Simulation summary

- Mg2Be4SeS5 in P1: DFT (PBEsol) average high-frequency dielectric constant 5.139, zero-frequency electronic refractive index (directional average) 2.267
- Mg2HgZnTe4 in Pmm2: DFT (r2SCAN) average high-frequency dielectric constant 7.057, zero-frequency electronic refractive index (directional average) 2.656
- CsRbK2S2 in P4mm: DFT (r2SCAN) average high-frequency dielectric constant 3.267, zero-frequency electronic refractive index (directional average) 1.808, double refraction (n_e − n_o) 0.040
- Be2CdZn3Te6 in P3m1, strained +3% in shear between [1-100] and [11-20]: DFT (PBEsol) (remark: doubtful) average high-frequency dielectric constant 8.524, zero-frequency electronic refractive index (directional average) 2.920